Calculated properties

PET-OMat-S (machine-learned potential) run on ordered LiSbSe₀.₅S₁.₅ (P1, #1) (remark: doubtful: the cell and its end members may not have kept one structure) finished: energy of mixing from LiSbS2 and LiSbSe2 in the C2/c structure = 1.076 meV/atom